DFT results

| Formula | Symmetry | System | Functional | Remark | Result |
|---|---|---|---|---|---|
| gas-phase abstraction Cu(P(CH3)3)(acac) + O → Cu(CH3C(O)CHC(CH2)O)(P(CH3)3) + OH | - | acac: acetylacetonate | PW6B95-D3(BJ)//ωB97X-D3(BJ) | the same calculation in ωB97M-V missed its lab check on activation energies; the saddle lies below the separated products | enthalpy of activation at 298 K (triplet pathway, from separated reactants) -52.9 kJ mol⁻¹ |
| non-crystalline In–Ga–Zn oxide with [In]:[Ga]:[Zn] = 10:1:1 | - | O atom (bonded to 3 In and 1 Zn at 1.95 to 2.29 Å), defect-free, quenched sample 6 | r2SCAN with semicore states | such values missed their lab check; a learned potential made the glass | ¹⁷O NMR quadrupolar coupling parameter C_Q -1.30 MHz |
| O vacancy with added H and OH near the interface of nitrided SiO2 on the polar faces of 4H-SiC | - | 0.9 Å into the amorphous SiO2 from interface 1, the Si face, (0001), of 4H-SiC against nitrided SiO2 | HSE06 | one site in one model; a lower structure may be missing; not checked against measurements | passivation reaction energy (negative if exothermic) exchanging atoms with H2 molecules and O2 molecules (Fermi level at mid-gap of 4H-SiC) -4.42 eV; passivation reaction energy (negative if exothermic) from H2O (Fermi level at mid-gap of 4H-SiC) -1.80 eV |
| bare GaN(10-10) | - | Si atom (in SiH3; bonded to 3 H, and to N of the surface) of reacted SiH4 (split into SiH3 (on N) and H (on Ga)), coverage 1.01 per nm² | r2SCAN ΔSCF on r2SCAN+rVV10 geometries | its lab check passed, but had no case like this; other products may be lower | Si 2p3/2 binding energy (referenced to the vacuum level of the adsorbate-free surface, calibrated to one measured line) 106.17 eV |
| 3C-SiC | F-43m | Ag on Si's site, 3C polytype, charge +1, spin 1, about C3v symmetry, nucleus: C with 4 Si at 1.88 to 1.89 Å, 2.91 Å from the atom with the most spin, mean of 6 alike | r2SCAN on HSE06 geometries | in a test radical the isotropic part was over 25% off the all-electron value | isotropic ¹³C hyperfine coupling constant 8.34 MHz; b(¹³C) (where A∥ = a + 2b) 2.40 MHz |
| α-Al2O3 | #167 | substitutional Ni impurity at the Al site, charge -2, spin 1/2, about C1 symmetry, nucleus: O with 3 Al at 1.78 to 1.87 Å, 2.37 Å from the atom with the most spin | DD-PBE0 on HSE06 geometries | - | isotropic ¹⁷O hyperfine constant A_iso -3.76 MHz; axial component of the ¹⁷O hyperfine tensor, (A∥ − A_iso)/2 -1.64 MHz; electric quadrupole interaction constant eQV_zz/h of O-17 3.12 MHz; spin density integrated over the atom's Voronoi cell 0.004 electrons |
| amorphous InGaZnO4 surface with 6.9 OH groups per nm² | - | band of the bend of OH bonded to Ga (the higher in wavenumber of 2 such; one mode per cell) at the reacting site after the step O-ZrCl3* + H2O → O-ZrCl2(OH)* + HCl (earlier: ZrCl4 binds at O-H and loses Cl as HCl), 1.2 nm² cell | rev-vdW-DF2 | such values missed their lab check in r2SCAN+rVV10; one small patch, and a learned potential made the glass; other bonds also changed, which the equation doesn't show; the product may have lower forms | harmonic vibrational frequency 930 cm⁻¹ |
| (V_N + H) near the interface of polar-oriented GaN with overlying Si3N4 | - | 5.1 Å into the amorphous Si3N4 from interface 1, the Ga face, (0001), of GaN against Si3N4 | HISS | one site in one model; includes a wider rearrangement of the stack; its rebonding leaves an atom further out short of a bond; the passivant doesn't stay bonded at the defect; its depth differs with its charge; not checked against measurements | energy released on binding a free H atom when E_F lies at the top of the GaN valence band 3.46 eV |
| non-crystalline In–Ga–Zn oxide with [In]:[Ga]:[Zn] = 2:1:3 | - | O atom (neighbours Ga at 1.85 Å (which has 4 O), Ga at 1.86 Å (5 O), Zn at 1.91 Å (4 O)), defect-free, quenched sample 1, 1 eV broadening, energy scale calibrated to ZnO's measured peak | r2SCAN with half a core hole | such values missed their lab check; a learned potential made the glass | O K-edge absorption onset at a cross section of 0.25 Mb 532.78 eV; O K-edge XAS centroid (528–548 eV) 539.37 eV; position of the 1st of 4 absorption peaks at the O K edge 534.9 eV; hν at the 2nd of 4 O K-edge absorption maxima 536.7 eV; energy position of peak 3 of 4 in the O K-edge absorption spectrum 540.3 eV; O K-edge XANES peak energy (peak 4 of 4) 543.4 eV |
| rutile TiO2 | #136 | interstitial H next to a substitutional Al impurity at the Ti site, charge +1, spin 1/2, about C1 symmetry, nucleus: O with 3 Ti at 1.95 to 2.00 Å, 2.77 Å from the atom with the most spin | r2SCAN on HSE06 geometries | - | electric quadrupole interaction constant eQV_zz/h of O-17 1.51 MHz; spin density integrated over the atom's Voronoi cell 0.029 electrons |
| CuAl | C2/m | interstitial H next to a vacancy of Cu, vacancy on the 4i Cu site whose nearest neighbor is Al at 2.38 Å, cell with β = 125° | r2SCAN + defect scattering theory | not checked against measurements | direction-averaged residual resistivity per atomic percent in the dilute limit 5.95 μΩ cm per at.%; specific residual resistivity along the a axis (dilute limit) 6.61 μΩ cm per at.%; dρ_0,b/dc (c → 0) 4.90 μΩ cm per at.%; Δρ_0,c per at.% in the dilute limit 6.12 μΩ cm per at.% |
| hydroxylated wurtzite ZnO(0001), with 5.6 bridging OH per nm² | - | surface Zn atom (bonded to 4 O; 1.2 Å below the adsorbate-free surface's top heavy atom; one of 2 alike) beside the adsorbed product of the step O-H* + O-InMe2* → (O)2InMe* + CH4 (earlier: InMe3 binds at O-H and loses Me as CH4), coverage 0.92 per nm² | r2SCAN on r2SCAN+rVV10 geometries | the slab has an unscreened polarization field; the product may have lower forms | ground-state partial charge on Zn from Bader analysis 1.29 e; final-state Bader charge of Zn, including the core-hole charge 1.83 e; full span of initial-state Zn 2p3/2 XPS shifts within the set of like atoms (highest − lowest) 0.09 eV |
| reaction AlH3(N(CH3)3)* → AlH2(N(CH3)3)* + H* on Al-terminated γ-TiAl(110) precovered with 8.8 CH3 per nm² | - | 1.37 nm² cell | RPBE//rev-vdW-DF2 | the surface itself rearranges; the layer rearranges into a lower form than its reference; it may split as it lands; counts from the reactant's rearranged layer; the search may have missed a lower arrangement of the layer; may include a further rebuilding of the surface; the layer is metastable | energy barrier for the surface reaction from the adsorbed initial state 0.91 eV |
| clean, 2×1-reconstructed (001) face of silicon | - | band of the symmetric Si-H stretch of SiH2 bonded to Cl and Ge (one mode per cell) at the reacting site after the step SiH3Cl(g) → SiH2Cl* + H* (at neighbouring atoms of two dimers in one row (bare Si and bare Ge)), 2.4 nm² cell | rev-vdW-DF2 | the product may have lower forms | average length of the stretching bonds 1.494 Å |
| amorphous gallium-zinc oxide (2:1 Ga:Zn) | - | O atom (bonded to 2 Ga and 1 Zn; 2.20 Å from the defect) at an O vacancy (charge 0; the missing O was bonded to 2 Ga and 1 Zn; nearest metals Ga at 1.6 Å, Zn at 1.8 Å, Ga at 2.3 Å, Ga at 2.5 Å and Zn at 3.4 Å) | HSE06 on r2SCAN geometries | such values missed their lab check; a learned potential made the glass | ¹⁷O NMR quadrupolar coupling parameter C_Q 4.53 MHz |
| bare Mo(110) | - | band of the torsion of CH3 bonded to three Mo (one mode per cell) at the reacting site before the step Me* → CH2* + H* (earlier: Me is adsorbed alone), 1.1 nm² cell | PBEsol | not checked against measurements | out-of-plane IR intensity per cell 0.0 km/mol |
| bilayer of WSiGeN4 (N-Ge-N-W-N-Si-N from the bottom) on WSi2N4 in AbBcBbA CaAbAaC stacking | - | sites lettered from the bottom, anions in capitals, strained to a common lattice | HSE06-D3(BJ) on r2SCAN+rVV10 geometries | not checked against measurements; sensitive to the layer spacing, which this method didn't relax | E − E(AbBcBbA BcCaCcB) 6.75 meV per unit cell |
| aqueous-phase HCl attack cleaving the Ti–N linkage of the TiF3-NHTi(OH)3 cluster representing an oxidized titanium nitride surface | - | 3 further explicit waters, etchant at 1 mol/L, its parts already together, a path on which the metal first binds the new group | r2SCAN-D4/SMD//B3LYP-D4 | this method missed its lab check; includes the metal's uptake of water; the metal may hold too few waters; forms with a further bridge, which can be much lower, were left out | free energy of the pre-reaction complex with respect to the isolated reactants at 25 °C -88.0 kJ mol⁻¹; activation free energy from the separated reactants to the first transition state (Ti–Cl bond formation) at 25 °C -59.5 kJ mol⁻¹; relative Gibbs energy ΔG of the intermediate (bond uncleaved, incoming non-water group bound to the metal, 25 °C, separated reactants as zero) -92.4 kJ mol⁻¹; Gibbs free energy of TS2 (Ti–N bond cleavage) relative to the separated reactants at 25 °C -56.3 kJ mol⁻¹; ΔG of the product complex vs. separated reactants (25 °C) -148.7 kJ mol⁻¹ |
| reaction Ir(EtCp)(CO)2* → Ir(cyclo[C(CHCH3)CHCHCHCH])(CO)2* + H* on Ir(111) | - | - | harmonic transition-state theory on RPBE//rev-vdW-DF2 | an adsorbate's ring lies on the surface, and has nearly left its metal | log10 k_fwd (s⁻¹) at 200 °C 8.1; log10 k_fwd (s⁻¹) at 300 °C 9.0; log10 k_fwd (s⁻¹) at 400 °C 9.7; log10 of the site-normalized backward rate constant in s⁻¹ at unit coverages, 300 °C 4.7 |
| h-BN | - | substitutional C impurity at the N site next to a substitutional C impurity at the B site, at the measured lattice, charge +1, spin 1/2, about C2v symmetry, nucleus: B with 3 N at 1.43 to 1.48 Å, 3.78 Å from the atom with the most spin, mean of 2 alike | PBEsol on HSE06 geometries | - | isotropic hyperfine parameter a for ¹¹B -2.76 MHz; dipolar hyperfine coupling T of ¹¹B (A∥ = a_iso + 2T) 0.46 MHz; ¹¹B nuclear quadrupole coupling eQV_zz/h 3.35 MHz; spin density integrated over the atom's Voronoi cell 0.000 electrons |
| near-interface V_Al, Si3N4 on the polar faces of Al0.25Ga0.75N | - | 3.9 Å into the Al0.25Ga0.75N from interface 2, the N face, (000-1), of Al0.25Ga0.75N against Si3N4, at a site bonded to 4 N | HSE06 | one site in one model; this method missed its lab check | isotropic hyperfine coupling constant A_iso of the 14N nucleus with the most spin density, charge state 0 11.7 MHz |
| Re diffusion along the coincidence interface of Rh(111) with Ti-terminated TiN(111) | - | matched at 16:13 surface cells, rotated by 13.9°, TiN strained by -0.4% and -0.4% | RPBE | the same calculation in r2SCAN missed its lab check; an idealized interface | energy penalty for substitutional occupancy by Re relative to its most stable state there 0.00 eV |
| In substituting for Hf near the a-HfO2/a-In3GaZn2O8 interface | - | 1.2 Å into the amorphous HfO2 from interface 1, at a site bonded to 6 O | HSE06 | one site in one model; one charge is only metastable; the glass itself may hold the carrier; this method missed its lab check | vertical transition level relative to the a-In3GaZn2O8 valence band maximum, q = 0 → -1 1.12 eV; structural relaxation energy after vertical charging, q = 0 to q = -1 1.38 eV; ΔQ = (Σ m_i ΔR_i²)^½ between charge states 0 and -1 4.4 amu^½ Å |
| α-cristobalite SiO2(101) surface with 4.9 single silanol groups per nm² | - | band of the symmetric N-C stretch of CH3 bonded to N (mixed with the rock of CH3 bonded to N; Si-N stretch of N bonded to two C and Si; the higher in wavenumber of 2 such; one mode per cell) at the reacting site after the step Hf-O-H* + SiH(NMe2)3 → Hf-O-SiH(NMe2)2* + HNMe2 (earlier: HfCl4 binds at O-H and loses Cl as HCl, then H2O replaces the grafted group's Cl with OH, releasing HCl (three times)), 1.6 nm² cell | rev-vdW-DF2 | the product may have lower forms | average length of the stretching bonds 1.456 Å |